First-principles data

| compound | symmetry | theory | result |
|---|---|---|---|
| BaGdAuSe2S | Cmcm | r2SCAN+rVV10 | band centre from the valence band top (filled shells, Au 5d) -3.87 eV; electrons per atom (filled shells, Se 4p) 4.9; band centre from the valence band top (filled shells, Se 4p) -2.38 eV; electrons per atom (filled shells, S 3p) 4.9; band centre from the valence band top (filled shells, S 3p) -3.23 eV |
| Sn2Zn2Sb3As | C2, #5 | r2SCAN+rVV10 | band centre from the valence band top (filled shells, As 4p) -3.23 eV |
| Sb2Te3 | C2/m, #12 | r2SCAN+rVV10 | band centre from the valence band top (filled shells, Te 5p) -2.70 eV |
| AgGd5S8 | I-4, #82 | r²SCAN | band centre from the valence band top (filled shells, S 3p) -2.54 eV |
| BiAtCl4 | C2/c | r2SCAN+rVV10 | band centre from the valence band top (filled shells, Cl 3p) -2.83 eV |
| BaTeS3 | Pnma, #62 | r2SCAN+rVV10 | band centre from the valence band top (filled shells, S 3p) -1.95 eV |
| Sn2CoLa6S14 | P3, #143 | r²SCAN | band centre from the valence band top (filled shells, Sn 5s) -8.50 eV; electrons per atom (filled shells, Sn 5p) 2.0; electrons per atom (filled shells, S 3p) 4.7; band centre from the valence band top (filled shells, S 3p) -2.13 eV |
| AlCaCsTe3 | Cmcm, #63 | r2SCAN+rVV10 | band centre from the valence band top (filled shells, Te 5p) -1.72 eV |
| ZnCeLiAs2 | P3m1, #156 | r²SCAN | band centre from the valence band top (filled shells, As 4s) -10.82 eV; electrons per atom (filled shells, As 4p) 4.3; band centre from the valence band top (filled shells, As 4p) -2.54 eV |
| RhTlRb2Br6 | Fm-3m, #225 | r2SCAN+rVV10 | band centre from the valence band top (filled shells, Rh 4d) -1.75 eV; electrons per atom (filled shells, Br 4p) 5.4; band centre from the valence band top (filled shells, Br 4p) -2.06 eV |
| Ag3SbS4 | Pmn2_1, #31 | r²SCAN | band centre from the valence band top (filled shells, S 3p) -3.14 eV |
| PuMgK2Se4 | P2/m, #10 | r2SCAN+rVV10 | band centre from the valence band top (filled shells, Se 4p) -1.56 eV |